tetragonal FeNi (101)/rhombohedral Ga2O3 (0001) interface
functional: r²SCAN+rVV10
remark: this method failed a lab check: work of separation
work of separation W_sep: 1.99 J/m2

orthorhombic IrGe (101)/rhombohedral InSe (0001) interface
functional: r²SCAN+rVV10
shortest film–substrate distance: 2.56 Å
dipole-induced potential shift at the interface: 0.50 eV

hexagonal Cr2AlC (0001)/trigonal AlPO4 (0001) interface
functional: r²SCAN+rVV10
shortest film–substrate distance: 2.02 Å
dipole-induced potential shift at the interface: -0.72 eV

Sc (0001) on CrB-type VB (111)
functional: r²SCAN+rVV10
work of separation W_sep: 3.83 J/m2
work of adhesion W_ad (at most 2γ_metal): 3.00 J/m2
θ_c: 0 deg
interfacial spacing d: 1.87 Å

crystalline Hf3TaC4 on amorphous Al2O3 with 2 O/nm² between them
functional: DFT (r2SCAN)
remark: a learned potential made the glass
Φ_m of the separated electrode: 5.385 eV
ideal work of separation with unrelaxed surfaces: 3.149 J/m2

interface of MgSe with MgS1−xTex (x = 0.1875) (substrate: MgSe(001))
functional: HSE06 + spin-orbit coupling
barrier height for electrons going from MgSe to MgS0.8125Te0.1875: 0.167 eV
barrier height for holes going from MgSe to MgS0.8125Te0.1875: -0.415 eV
computed E_g(MgSe): 3.524 eV
computed E_g(MgS0.8125Te0.1875): 3.276 eV

ScPt3 contact on GaAs (100)
functional: DFT (r2SCAN)
specific interfacial energy: 0.39 J/m2

ZrZn2 contact on 4H-SiC (000-1)
functional: DFT (r2SCAN)
specific interfacial energy: 0.86 J/m2

F-43m ZnSe(100) on Fm-3m KH(100)
functional: r²SCAN+rVV10
work of separation W_sep: 0.79 J/m2
shortest film–substrate distance: 1.69 Å
dipole-induced potential shift at the interface: 2.56 eV

Al(111) on MgF2(101) (rutile structure)
functional: r²SCAN+rVV10 with HSE06 band edges
Schottky barrier Φ_n: 2.53 eV

Be(0001) on TiSi(210) (FeB structure)
functional: r²SCAN+rVV10
remark: this method failed its lab check
work of separation W_sep: 2.63 J/m2
work of adhesion W_ad (at most 2γ_metal): 2.63 J/m2
θ_c: 71 deg

crystalline Ti3WN4/Al2O3 stack
functional: DFT (r2SCAN)
remark: a learned potential made the glass
Φ_m of the separated electrode: 3.075 eV
ideal work of separation with unrelaxed surfaces: 1.391 J/m2